DFT results

- bare Rh(111) surface, surface Rh atom (bonded to 9 Rh, and to C and Co of the adsorbate; 0.1 Å above the adsorbate-free surface's top heavy atom) beside the adsorbed product of the step CoCp(CO)2 → Co(C5H5)(CO)* + CO*, adsorption density 1.01 nm⁻²: r2SCAN+rVV10 (remark: the product may have lower forms) min. Rh-Rh bond distance 2.63 angstrom, largest bonded Rh–Rh distance 2.77 angstrom, Rh–C bond length to the adsorbate 2.11 angstrom, Rh–Co bond length to the adsorbate 2.59 angstrom